Computed values

With PET-OMat-S (machine-learned potential), we obtain for Na$_{2}$PbI$_{4}$ (Cmmm) an average volume per atom of 40.7 Å³/atom.